Calculated properties

Within optB88-vdW, a neutral vacancy on the tin sublattice (site 3 of 4) in monoclinic Sn₇Cu₂Sr₃ [#10] (24 atoms per supercell) is found to have a density of states N(E) averaged over approximately EF ± 0.4 eV of 0.403 states/eV per atom.